compound	symmetry	system	method	remark	result
monoclinic ordered Ta$_{0.6}$Nb$_{0.4}$C	Cm, monoclinic	-	PW91	-	DOS near E$_{F}$ (about ±0.4 eV) 0.742 states/eV per atom
monoclinic W$_{3}$GeSi$_{5}$	Cm, monoclinic	-	DFT (r2SCAN)	-	DOS near E$_{F}$ (about ±0.4 eV) 0.109 states/eV per atom
monoclinic ordered PdSe$_{1.5}$S$_{0.5}$	Pc, monoclinic	As substitutional on Se ($\mathrm{As_{Se}}$) (site 2 of 3), 16.7% As-doped	rev-vdW-DF2	-	DOS near E$_{F}$ (about ±0.4 eV) 0.527 states/eV per atom
monoclinic VTiTa$_{2}$O$_{8}$	Cm, monoclinic	-	DFT-PBEsol	-	DOS near E$_{F}$ (about ±0.4 eV) 0.343 states/eV per atom; spin polarization around the Fermi energy 56.62 %; max. atomic spin moment m$_{s}$ 1.927 μ_B
tetragonal ScHfN$_{2}$	P4/mmm, tetragonal	-	DFT-PBE	-	DOS near E$_{F}$ (about ±0.4 eV) 0.203 states/eV per atom
trigonal ordered PtS$_{0.5}$Se$_{0.75}$Te$_{0.75}$	P3m1, trigonal	-	DFT-PBEsol	-	DOS near E$_{F}$ (about ±0.4 eV) 0.337 states/eV per atom
rhombohedral PtTe	R$\bar{3}$m, rhombohedral	Br substitutional on Te ($\mathrm{Br_{Te}}$), doped at 1 in 14, biaxially strained by +1% in the (0001) plane	PW91	-	DOS near E$_{F}$ (about ±0.4 eV) 0.452 states/eV per atom
cubic Ta$_{3}$ZrC$_{4}$	Pm$\bar{3}$m, cubic	neutral vacancy on the Ta sublattice ($\mathrm{V_{Ta}}$), simulation box of 32 atoms	DFT-PBE	-	DOS near E$_{F}$ (about ±0.4 eV) 0.256 states/eV per atom
monoclinic Pt$_{3}$TiSSe$_{7}$	Pm, monoclinic	Cl substitutional on Se ($\mathrm{Cl_{Se}}$) (site 2 of 7), 1/14 substitution	DFT-PBE	doubtful	DOS near E$_{F}$ (about ±0.4 eV) 0.256 states/eV per atom
trigonal TiNbN$_{2}$	P3m1, trigonal	C substitutional on N ($\mathrm{C_{N}}$) (next to 1 Nb and 3 Ti), 5.56% C-doped	DFT-PBEsol	-	DOS near E$_{F}$ (about ±0.4 eV) 0.533 states/eV per atom
rhombohedral NbSi$_{2}$C$_{3}$	R3, rhombohedral	P substitutional on C ($\mathrm{P_{C}}$) (site 2 of 4), 1/12 substitution	DFT-PBE	-	DOS near E$_{F}$ (about ±0.4 eV) 0.316 states/eV per atom
tetragonal ordered TiGaSn$_{0.5}$Ge$_{0.5}$	P4mm, tetragonal	-	DFT-PBEsol	-	DOS near E$_{F}$ (about ±0.4 eV) 0.576 states/eV per atom
TaNbCN	P3m1	under -0.5% of biaxial strain in the (0001) plane	DFT-PBE	-	DOS near E$_{F}$ (about ±0.4 eV) 0.386 states/eV per atom
ZrOsP	P31m	S substituting for P (next to 6 Os and 3 Zr), 1 in 9	DFT (r2SCAN)	doubtful: the average over energy may be far from the value at the Fermi level itself, and can even change the other way	DOS near E$_{F}$ (about ±0.4 eV) 0.436 states/eV per atom
monoclinic ordered TiGe$_{0.25}$Si$_{1.75}$	C2, monoclinic	-	DFT-PBEsol	-	DOS near E$_{F}$ (about ±0.4 eV) 0.368 states/eV per atom
tetragonal SnIn$_{2}$Ag$_{3}$	P4/mmm, tetragonal	Li substitutional on Ag ($\mathrm{Li_{Ag}}$) (next to 4 Ag and 8 In), 8.33% Li-doped	LAK	-	DOS near E$_{F}$ (about ±0.4 eV) 0.303 states/eV per atom
Ni4AuCuSn2	R-3m	-	DFT (r2SCAN)	-	DOS near E$_{F}$ (about ±0.4 eV) 0.517 states/eV per atom
cubic Ru$_{4}$LaCe	F$\bar{4}$3m, cubic	Ba substitutional on Ce ($\mathrm{Ba_{Ce}}$), 1/4 substitution	PW91	-	DOS near E$_{F}$ (about ±0.4 eV) 1.415 states/eV per atom
cubic Pb$_{2}$K	Fd$\bar{3}$m, cubic	-	DFT-PBE	-	DOS near E$_{F}$ (about ±0.4 eV) 0.422 states/eV per atom
cubic Si$_{7}$C	P$\bar{4}$3m, cubic	N substitutional on Si ($\mathrm{N_{Si}}$) (next to 1 C), 1/28 substitution	DFT (r2SCAN)	doubtful	DOS near E$_{F}$ (about ±0.4 eV) 0.119 states/eV per atom
trigonal AlGaNAs	P3m1, trigonal	-	DFT-PBE	-	DOS near E$_{F}$ (about ±0.4 eV) 0.136 states/eV per atom
HfZr2TiSi4	Pm	-	DFT-PBE	-	DOS near E$_{F}$ (about ±0.4 eV) 0.350 states/eV per atom
trigonal NbTi$_{2}$HfN$_{4}$	P3m1, trigonal	Bi substitutional on Ti ($\mathrm{Bi_{Ti}}$) (site 1 of 2), 1/8 substitution	DFT-PBE	-	DOS near E$_{F}$ (about ±0.4 eV) 0.411 states/eV per atom
orthorhombic CrB	-	C substitutional on B ($\mathrm{C_{B}}$), 1/12 substitution	DFT-PBEsol	-	DOS near E$_{F}$ (about ±0.4 eV) 0.686 states/eV per atom
Ge3C	R3m	-	DFT-PBEsol	-	DOS near E$_{F}$ (about ±0.4 eV) 0.171 states/eV per atom
tetragonal TaCu$_{2}$LaBa$_{2}$O$_{8}$	P4/mmm, tetragonal	neutral vacancy on the Cu sublattice ($\mathrm{V_{Cu}}$), simulation box of 28 atoms	DFT-PBEsol	-	DOS near E$_{F}$ (about ±0.4 eV) 0.268 states/eV per atom
ordered MoS$_{0.25}$Se$_{0.25}$Te$_{1.5}$	-	neutral vacancy on the Te sublattice ($\mathrm{V_{Te}}$) (site 3 of 6) in a sheet, simulation box of 24 atoms	DFT (r2SCAN)	-	DOS near E$_{F}$ (about ±0.4 eV) 0.336 states/eV per atom
orthorhombic Rh$_{3}$Ni$_{2}$Y	Cmmm, orthorhombic	-	DFT (LDA)	-	DOS near E$_{F}$ (about ±0.4 eV) 1.324 states/eV per atom
cubic Fe$_{2}$CoO$_{4}$	Fd$\bar{3}$m, cubic	-	DFT (r2SCAN)	-	DOS near E$_{F}$ (about ±0.4 eV) 0.953 states/eV per atom; spin polarization around the Fermi energy 11.26 %; max. atomic spin moment m$_{s}$ 3.133 μ_B
rutile VO$_{2}$	-	W substitutional on vanadium ($\mathrm{W_{V}}$), 25% W-doped	DFT (r2SCAN)	-	DOS near E$_{F}$ (about ±0.4 eV) 0.631 states/eV per atom
pyrite-type Bi$_{2}$Pt	Pa$\bar{3}$, cubic	neutral vacancy on the Bi sublattice ($\mathrm{V_{Bi}}$), simulation box of 24 atoms	RPBE	-	DOS near E$_{F}$ (about ±0.4 eV) 0.425 states/eV per atom
Hf2Zr2CN3	C2/m	-	DFT-PBE	-	DOS near E$_{F}$ (about ±0.4 eV) 0.284 states/eV per atom